ZnTiO3 (space group C2/m) by DFT (r2SCAN) => magnetic moment 0.0 μB/atom
PbZrSi2Se6 (space group P312) by r2SCAN+rVV10 => formation energy -0.8 eV/atom
Hf2Zr2Al3C6 (space group P6_3/mmc) by Meep, on r2SCAN => wire-grid extinction ratio at 248 nm 53.4 dB, wire-grid transmittance at 248 nm 42 %
NaNb2O4F2 (space group P3_221) by DFT (r2SCAN) => volume 14 Å³/atom
Ge3As2Te6 (space group C2/m) by rev-vdW-DF2 => magnetic moment 0.0 μB/atom
MgNiO3 (space group R-3) by r2SCAN+rVV10 => formation energy -1.8 eV/atom
NaSiB6 (space group Imma) by r2SCAN+rVV10 => density 2.56 g/cm³, energy above competing phases 82 meV/atom, cohesive energy 5.50 eV/atom
ordered Hf0.75Zr0.25N (space group Pm-3m) by DFT (r2SCAN) => magnetic moment 0.0 μB/atom
B20 PtGa, (210)-oriented surface by DFT (r2SCAN) => work function 4.8 eV
PbPtSe3 (space group Pnma), temperature: 300 by Boltzmann equation in r2SCAN+rVV10 => mean lattice thermal conductivity at 300 K by the Boltzmann equation in r2SCAN 2.19 W/(m K), lattice thermal conductivity in its worst direction at 300 K by the Boltzmann equation in r2SCAN 0.75 W/(m K), ratio of the best direction's lattice thermal conductivity to the worst's at 300 K by the Boltzmann equation in r2SCAN 6.31, mean width of the phonons, as a share of their frequency, at 300 K by the Boltzmann equation in r2SCAN 1.20 %, share of the lattice thermal conductivity that is tunnelling between modes at 300 K by the Boltzmann equation in r2SCAN 4.46 %
RhVO4 (space group I4_1md) by DFT (r2SCAN) => density 5.96 g/cm³, energy above competing phases 22 meV/atom, cohesive energy 5.40 eV/atom
CdI2-type RhTe2 by r2SCAN, for the best-conducting or the mean polarisation (remark: above a zero of ε1 at 5.53 eV that is too damped to count) => energy of the lowest plasmon for the best-conducting or the mean polarisation 19.15 eV
Na2NiTiO4 (space group P2/m) by DFT (r2SCAN) => formation energy -2.3 eV/atom
FeInO3 (space group Pnma) by r2SCAN+U => bulk modulus 195 GPa
Fe2CrVO6 (space group R3) by r2SCAN+U => formation energy -2.1 eV/atom
GeSiB2As4O13 (space group P1) by r2SCAN0 => formation energy -1.9 eV/atom